Computed values

According to r2SCAN meta-GGA, hexagonal Be (beryllium) [P6_3/mmc] has a spectral position of the reflectivity minimum of 400 nm and a reflectance at the local minimum of the reflection spectrum of 48 %. According to r2SCAN meta-GGA, tetragonal PdRh4Y5 [P4/mmm] has a spectral position of the reflectivity minimum of 480 nm and a reflectance at the local minimum of the reflection spectrum of 34 %. According to r2SCAN meta-GGA, tetragonal AsCu2La2O2S [P4mm] has a spectral position of the reflectivity minimum of 730 nm and a reflectance at the local minimum of the reflection spectrum of 12 %. According to r2SCAN meta-GGA, MoGa12Al6 [R-3] has a spectral position of the reflectivity minimum of 530 nm and a reflectance at the local minimum of the reflection spectrum of 69 %.